DFT results

Compound	Space group	Case	Functional	Remark	Net magnetic moment [μB/atom]	measured
FeCoW2O8 (iron cobalt tungsten oxide)	P2	-	PBE+U	-	0.58	-
B2 FeCo	Pm-3m	-	PBEsol	-	2.26	saturation moment per atom = 2.5 μB (ordered CsCl type, 298 K, atomically ordered, approximate value)
V-Fe compound VFe	Pm-3m	-	r2SCAN	doubtful	0.35	saturation moment per atom = 0.49 μB (CuZn type, 0 K, ordered state)
manganese(III) chloride	-	two-dimensional structure	HSE06	-	1.00	-
ordered Ba0.5Sr0.5MnO3	Fm-3m	-	optB86b-vdW	not the ground state	0.60	-
iron monoaluminide	Pm-3m	under biaxial strain of +1.6% in the (001) plane	LDA	-	0.36	-
VMoSe3Te	P3m1	on the lattice of WMoSe3Te	rev-vdW-DF2	-	0.14	-
Cu-Mn compound Cu3Mn	Pmmm	-	RPBE	not the ground state	0.93	-
Rb4AgFeF8 (rubidium silver iron fluoride)	C2/m	-	PBEsol	not the ground state; doubtful: the k-mesh, or the interpolation on it, may be too coarse	0.32	-
Fe-Co-Pt-Ir compound Fe2CoPt2Ir3	Pmm2	-	PBE	-	0.95	-
Li3Ni2SbO6	C2/m	-	AM05	-	0.33	-
Fe2Pt3Ni3	P4mm	-1% uniaxial strain along [001]	revTPSS	-	1.17	-
Mn-Co-Pd-Ni compound MnCoPdNi	Pmmm	+1% (001) biaxial strain, out-of-plane dimension fixed	PBEsol	-	1.42	-
Mn-Fe-Pt-Ni compound MnFe2PtNi12	R-3m	-	r2SCAN	-	1.18	-
TiTa3O8 (titanium tantalum oxide)	P2/m	-	PBE	-	0.07	-
TiFeO3 (titanium iron oxide)	R3c	under biaxial strain of +1% in the (0001) plane	mBJ	-	0.00	-